DFT results

compound  symmetry  case  functional  remark  result
Mn5Ge  Cmmm  -  PBEsol  doubtful  lowest zone-centre optic mode frequency (negative when imaginary) 183.4 cm^-1
BaIrRhSi2  I-4m2  neutral Rh vacancy, 25-atom cell, from the pure elements  r2SCAN  -  defect formation energy 2.39 eV
Zr<sub>2</sub>Nb<sub>2</sub>C<sub>3</sub>  R3m  C<sub>i</sub><sup>×</sup> defect, supercell of 28 atoms  PBEsol  -  density of states within about 0.4 eV of the Fermi energy 0.390 states/eV per atom
kononovite (NaMgSO<sub>4</sub>F)  -  V<sub>O</sub><sup>×</sup> defect (site 1 of 2), 32-atom supercell, referenced to the pure elements  PBEsol  -  defect formation energy 3.16 eV
rhombohedral BaBiO3  R-3  (11-20) surface, 9.3 Å film  HSE06  -  surface energy σ 0.52 J/m^2
Ge2SeTe  R3m  sheet, 2 layers  rev-vdW-DF2  doubtful  vacuum work function 3.73 eV
Ba<sub>2</sub>RhNi  R3m  V<sub>Ba</sub><sup>×</sup> defect (site 1 of 2), 28-atom supercell, referenced to the pure elements  PBEsol  -  defect formation energy 2.47 eV
Cu3Au-type MnPd<sub>3</sub> (111) surface  -  11.1 Å thick film  LDA  -  net magnetization 1.13 μB per atom
RuPS (100) surface  P2<sub>1</sub>/c  16.0 Å thick film  HSE06  -  ionisation energy 5.61 eV
double hexagonal close-packed iron monohydride (11-20) surface  -  3.9 Å thick film  PBEsol  -  surface energy σ 2.41 J/m^2
ZrAuGe<sub>2</sub> (101) surface  P4/nmm  14.4 Å thick film  SOGGA  doubtful  density of states within about 0.2 eV of the Fermi energy 0.465 states/eV per atom
KHI<sub>2</sub>  I4/mcm  -  r2SCAN  -  V/N 34.9 Å³ per atom